Q: What does r²SCAN give for Pr2Nb2O7Cl2 (space group C2/m)?
A: The n-type DOS effective mass is 5.9 m₀, the conduction band effective density of states N_c at 300 K is 3.6e+20 per cm³, the energy separation to the next conduction band is 0.23 eV, the effective mass of holes is 2.7 m₀, the m_dh* is 5.4 m₀ and the valence-band effective DOS at 300 K is 3.1e+20 per cm³.

Task: estimate the r²SCAN result for LaPuZn2As2O2 (space group P4mm).
Answer: site-projected magnetic moment of Pu 4.35 Bohr magnetons